crystal  space group  theory  result
In2ZnTe4  P-42m  r²SCAN  powder SHG coefficient 84.7 pm/V; d_max for E(2ω) ∥ E(ω) 116 pm/V; Miller's ratio 0.178 pm/V
TaMgLaCaO6  Pc  r²SCAN  powder SHG coefficient 1.91 pm/V; d_max for E(2ω) ∥ E(ω) 2.96 pm/V; Miller's ratio 0.061 pm/V
KMgBO3  P213  r²SCAN  powder SHG coefficient 0.10 pm/V; d_max for E(2ω) ∥ E(ω) 0.14 pm/V; refr. index 1.54; Miller's ratio 0.040 pm/V
Bi2Sr2O5  Ima2  r²SCAN  powder SHG coefficient 2.87 pm/V; d_max for E(2ω) ∥ E(ω) 4.56 pm/V; Miller's ratio 0.050 pm/V